DFT results

Formula, Space group, Theory, Result
Al5GaPSb2As3, "Pm, monoclinic", DFT (PBE), mean distance from As to its 4 nearest neighbours 2.505 Å; mean distance from Sb to its 4 nearest neighbours 2.631 Å
In2GaAl3As6 (indium gallium aluminum arsenide), "Cm, monoclinic", DFT (r2SCAN), mean distance from As to its 4 nearest neighbours 2.520 Å
InGaPAs, Cm, DFT (PBEsol), mean distance from As to its 4 nearest neighbours 2.538 Å
Al7P3As4, "C2, monoclinic", DFT (PBE), mean distance from As to its 4 nearest neighbours 2.474 Å
Ga4Al2As3NP2, C2, DFT (PBE), mean distance from As to its 4 nearest neighbours 2.464 Å; mean distance from N to its 4 nearest neighbours 2.036 Å
Al2In8P6SbAs3, "Pm, monoclinic", DFT-LDA, mean distance from As to its 4 nearest neighbours 2.557 Å; mean distance from Sb to its 4 nearest neighbours 2.725 Å
Al3Ga3AsP5, "Cm, monoclinic", DFT (r2SCAN), mean distance from As to its 4 nearest neighbours 2.437 Å; mean distance from P to its 4 nearest neighbours 2.371 Å
Al2Ga2As3P, "Pm, monoclinic", DFT (PBEsol), mean distance from As to its 4 nearest neighbours 2.448 Å; mean distance from P to its 4 nearest neighbours 2.387 Å
Ga3InAs2Sb2, "Cm, monoclinic", DFT (PBEsol), mean distance from As to its 4 nearest neighbours 2.538 Å